When a ferroelectric o-phase (Pca21) ZrO2 (001) layer between two grounded Mo (110) contacts (8 cation planes thick, bcc Mo strained to fit the film, abrupt single-domain model, polarization counted from cubic fluorite, with 1/2 O removed for each outermost cation at its top interface) is calculated with PBEsol with a finer k-mesh on r2SCAN+rVV10 geometries (remark: not checked against measurements), the energy difference between the two polarisation directions (upward minus downward) is 0.05 J m⁻².
When a polar Pca2_1 ZrO2(001) slab between the Ti faces of two TiN(111) electrodes shorted together (8 cation planes thick, rock-salt TiN strained to fit the film, abrupt single-domain model, polarization counted from cubic fluorite, with 1 O removed for each outermost cation at its top interface) is calculated with PBEsol on r2SCAN+rVV10 geometries (remark: not checked against measurements), the energy difference between the two polarisation directions (upward minus downward) is -0.11 J m⁻².
When a polar Pca2_1 Hf0.5Zr0.5O2(001) slab between the N faces of two TiN(111) electrodes shorted together (8 cation planes thick, ordered alloy, rock-salt TiN strained to fit the film, abrupt single-domain model, polarization counted from cubic fluorite, with 1/2 O added for each outermost cation at its top interface) is calculated with PBEsol with a finer k-mesh on r2SCAN+rVV10 geometries (remark: not checked against measurements; an electrode reconstructed), the energy difference between the two polarisation directions (upward minus downward) is 0.94 J m⁻².
We ran RPBE on r2SCAN+rVV10 geometries on a tetragonal PbTiO3(001) thin film (space group P4mm) with platinum (001) top and bottom electrodes shorted together (N = 17 cation planes, PbO-terminated, fcc Pt with the film's in-plane lattice constant, sharp-interface single-domain model, Ba on all terminal cation sites of the top interface) (remark: not checked against measurements) and found that its energy difference between the two polarisation directions (upward minus downward) is 0.73 J m⁻².
When a short-circuited metal-insulator-metal stack (metal: Mo(110), insulator: wurtzite Al0.67Sc0.33N(0001)) (8 cation planes thick, ordered alloy with zigzag chains of the rarer cation, bcc Mo strained to fit the film, abrupt single-domain model, with Nb in place of the metal of the electrode's first plane at its top interface) is calculated with PBEsol with a finer k-mesh on r2SCAN+rVV10 geometries (remark: not checked against measurements), the energy difference between the two polarisation directions (upward minus downward) is 0.41 J m⁻².
When a shorted capacitor of wurtzite Al0.67Sc0.33N (0001) between Pt(111) electrodes (8 cation planes thick, ordered alloy with zigzag chains of the rarer cation, fcc Pt strained to fit the film, abrupt single-domain model, with 1 N removed and 1 O added for each outermost cation at its top interface) is calculated with PBEsol on r2SCAN+rVV10 geometries (remark: not checked against measurements), the energy difference between the two polarisation directions (upward minus downward) is 0.01 J m⁻².
We ran spin-polarized r2SCAN+rVV10 on geometries relaxed without spin on a short-circuited RuAl(110)/Hf0.5Zr0.5O2(001)/RuAl(110) capacitor with a ferroelectric Pca2_1 film (8 cation planes thick, ordered alloy, CsCl-type RuAl strained to fit the film, abrupt single-domain model, polarization counted from cubic fluorite, with 1/2 H added for each outermost cation at its top interface) (remark: not checked against measurements) and found that its energy difference between the two polarisation directions (upward minus downward) is 0.04 J m⁻².
When a shorted capacitor of polar (Pca21) HfO2 (001) between Ti-ended TiN(111) electrodes (8 cation planes thick, rock-salt TiN strained to fit the film, abrupt single-domain model, polarization counted from cubic fluorite, with 1/2 O removed for each outermost cation at its top interface) is calculated with PBEsol with a finer k-mesh on r2SCAN+rVV10 geometries (remark: not checked against measurements), the energy difference between the two polarisation directions (upward minus downward) is -0.12 J m⁻².